Simulation summary

[DFT (r2SCAN)] Sr3EuSn12O16 (P-6): volume = 18.1 Å^3/atom
[hybrid DFT (HSE06)] rhombohedral Co7AlO12 (R-3): theoretical VBM–CBM gap = 3.66 eV
[r²SCAN+rVV10] trigonal GaAlSeS2 (P3c1): volume = 21.3 Å^3/atom
[hybrid DFT (HSE06)] MgPH (C2): formation energy = -0.43 eV/atom
[DFT (r2SCAN)] orthorhombic V2Ni2Pt (Immm): density = 11.03 g/cm3, cohesive energy (E_coh) = 5.22 eV/atom, density of states at the Fermi level = 0.797 per eV per atom
[r²SCAN+rVV10] KCa4Hg2GaC16 (P-3m1): compression modulus = 88 GPa
[the study of adsorption in HSE06+D4 (starting from r²SCAN+rVV10's structures)] tetragonal NbV3O10 (001) (P-4m2): adsorption energy ΔE_H calculated with HSE06+D4 = -0.99 eV
[DFT (r2SCAN)] monoclinic MgZn7Sc4Ti8Ta4O40 (001) (P2): γ_surf = 0.92 J/m2
[hybrid DFT (HSE06)] tetragonal Ba5Ti3O10(O2) (P4/nmm): theoretical min. direct gap = 3.29 eV
[r²SCAN+rVV10] tetragonal TiNF (P4/mmm), face: (0 0 1): mean surface energy of the equilibrium morphology = 1.05 J/m2, surface area fraction of the dominant form on the equilibrium crystal shape = 40 %, Wulff shape flatness = 1.44, elongation ratio of the Wulff shape = 1, sphericity Ψ of the equilibrium particle shape = 0.86, nanoparticle formation energy (size 5 nm) = -2.415 eV/atom
[r²SCAN+rVV10] monoclinic NaBaO(OH) (P21): net magnetization = 0.00 μ_B/atom
[DFT (r2SCAN)] Rb3Cu3W2S7 (P21), neutral Cu vacancy: vacancy-induced Δμ_tot = 0.86 Bohr magnetons
[r²SCAN+rVV10] In2Ti3Cl8 (R3m): volume = 24.6 Å^3/atom
[RPA, on RPBE's structures] orthorhombic Li2WReN4 (100) (Pmma), sites: 1: RPA adsorption energy of Cl = -0.16 eV
[DFT (r2SCAN)] Mn8Pd15Ge8F (F-43m): net magnetization = 1.09 μ_B/atom
[r²SCAN+rVV10] monoclinic Cu2Ga2Te3S (C2): volume = 24.5 Å^3/atom